Simulation summary

r2SCAN+rVV10 predicts that TeS (space group P3<sub>2</sub>21) has a calculated band gap of 0.72 eV.